Simulation summary

1. TaC, (110) film, ~10 Å thick, outermost Ta replaced by Zr: PW91 WF 2.96 eV
2. NiAs-type CrTe, I substituting for Te, with 5.56% iodine: GGA-PBEsol near-Fermi-level density of states (DOS, window half-width ≈ 0.4 eV) 0.670 states/eV per atom, spin polarization ratio near the Fermi energy 33.80 %, total magnetization of the cell 63.75 Bohr magnetons, maximum spin magnetic moment on a single atom 3.380 Bohr magnetons
3. Y₃ScGaInN₆ (space group Cm): GGA-PBEsol average distance from Sc to its 6 nearest neighbors 2.266 Å, average distance from Ga to its 6 nearest neighbors 2.320 Å
4. ZnCdP₂O₇ (space group C2): GGA-PBE cell volume per atom 11.9 Å³/atom
5. Ge2Si3C3Sn2 (space group Cm), neutral Sn vacancy (4-fold site), 30-atom cell: GGA-PBE near-Fermi-level density of states (DOS, window half-width ≈ 0.4 eV) 0.279 states/eV per atom
6. MgCr₂O₄ (space group Fd3̄m), neutral antisite Cr on the Mg sublattice, supercell of 28 atoms: r²SCAN (remark: not the ground state) average outward displacement of the defect's nearest neighbors 0.025 Å, displacement d_max of the most displaced host atom 0.039 Å
7. Mg₂Cl₃Br(112̄0) slab (space group P6̄m2), t_film = 6.5 Å: GGA-PBEsol CBM depth below vacuum 3.60 eV
8. GeSiO₄ (space group P2₁/c): r²SCAN calculated VBM–CBM gap 3.64 eV
9. Ag₄BrCl₃ (space group Pm3̄m): GGA-PBE highest Γ-point phonon frequency of the simulation cell 150.5 1/cm, ΔE_mix vs. Fm3̄m AgCl and Fm3̄m AgBr 3.326 meV per atom
10. NiClI (space group R3m), sheet, 1L nanosheet: LDA (VWN)+U magnetic moment 0.67 μ_B/atom
11. hexagonal antiperovskite Ba₃NSb(112̄0) slab, t_film = 15.2 Å: HSE CBM depth below vacuum 1.72 eV
12. θ-Al2O3 (space group C2/m), (100) surface, 11.4 Å film: LDA ionization potential (IP) 7.19 eV
13. SnGeTi₂O₈ (space group Pmmm): HSE06+D3(BJ) calculated VBM–CBM gap 3.05 eV
14. AlIn₄Ga₃N₈ (space group P4̄): MACE-MPA-0 (machine-learned potential) cell volume per atom 13.5 Å³/atom
15. α-cristobalite SiO₂(001) slab (space group P4₁2₁2), t_film = 6.8 Å: HSE06@PBE ionization potential (IP) 9.29 eV; vs lab value: SiO2 (amorphous): ionisation energy = 9.4 eV
16. SnGeSe₂ (space group P2₁/m), sheet, 1L nanosheet: GLLB-SC calculated VBM–CBM gap 1.41 eV